According to DFT-HSE06, KMoSbO5 (P21/c) has a calculated band gap of 4.47 eV. At the DFT-HSE06 level, Cs2NaAuF6 (I4/mmm, No. 139) shows a calculated band gap of 3.32 eV. According to DFT-HSE06, Ag2ZnNiF6 (P-1) has a calculated band gap of 3.82 eV. According to DFT-HSE06, RbSb2Cl7 (P-1, No. 2) has a calculated band gap of 4.22 eV. At the r²SCAN+rVV10 level, Rb4CuAuP2 (C2/m, No. 12) shows a calculated band gap of 1.17 eV. At the DFT-HSE06 level, Na3Cu4S4 (Pbam, No. 55) shows a calculated band gap of 0.00 eV. When it is measured, the band gap is 0 eV (metallic, no gap). At the DFT-HSE06 level, Pb3Bi2Se2S4 (R-3m) shows a calculated band gap of 0.87 eV. According to r²SCAN+rVV10, CaCdCl4 (P2/m, No. 10) has a calculated band gap of 4.44 eV. According to DFT-r2SCAN, TaPt5 (Cmmm, No. 65) has a calculated band gap of 0.00 eV. According to DFT-HSE06, Ca4Al6O13 (I-43m) has a calculated band gap of 5.56 eV. At the DFT-r2SCAN level, Zn5Ga6 (C2/m, No. 12) shows a calculated band gap of 0.00 eV. At the DFT-r2SCAN level, EuV2PoO8 (I-4m2, No. 119) shows a calculated band gap of 0.11 eV. According to DFT-HSE06, NpH2F4 (P2/m, No. 10) has a calculated band gap of 3.52 eV. According to DFT-HSE06, La2(SeO4)3 (R-3c, No. 167) has a calculated band gap of 6.50 eV. According to DFT-HSE06, spinel Y2MgTe4 has a calculated band gap of 1.30 eV. At the DFT-HSE06 level, LuBiO4 (P2/c, No. 13) shows a calculated band gap of 2.01 eV. At the DFT-HSE06 level, Cs3KAg2F9 (P-3m1, No. 164) shows a calculated band gap of 1.06 eV. According to DFT-HSE06, Sr2FePdO6 (R-3, No. 148) has a calculated band gap of 0.00 eV. At the DFT-r2SCAN level, La2Pd5Si3 (Cmc21, No. 36) shows a calculated band gap of 0.00 eV. At the DFT-r2SCAN level, BaLa2O4 (C2/c, No. 15) shows a calculated band gap of 3.81 eV. At the DFT-r2SCAN level, Na3LiHf2Se6 (C2/m) shows a calculated band gap of 1.83 eV. According to DFT-HSE06, Tl6CdI2Br6 (Fm-3m, No. 225) has a calculated band gap of 3.07 eV. At the DFT-r2SCAN level, Sr2HfGeO6 (P4/mmm) shows a calculated band gap of 2.90 eV. According to DFT-HSE06, LiGdAuAl (F-43m, No. 216) has a calculated band gap of 0.43 eV. At the DFT-HSE06 level, C11H9FN2O2 (P-1) shows a calculated band gap of 4.26 eV. According to DFT-HSE06, InAlI4 (P21/m, No. 11) has a calculated band gap of 3.45 eV. According to r²SCAN+U, Cs2CeNp3O12 (R-3m, No. 166) has a calculated band gap of 2.23 eV. At the DFT-r2SCAN level, CaMgRhIn3 (Pmma, No. 51) shows a calculated band gap of 0.00 eV. At the DFT-r2SCAN level, Na3PtGa3O8 (R-3m) shows a calculated band gap of 3.05 eV. At the DFT-HSE06 level, KBa2P (R3m, No. 160) shows a calculated band gap of 0.00 eV. According to DFT-HSE06, Cs2EuSnCl6 (Fm-3m, No. 225) has a calculated band gap of 2.84 eV. At the DFT-HSE06 level, CsKSnO3 (C2/c, No. 15) shows a calculated band gap of 3.81 eV.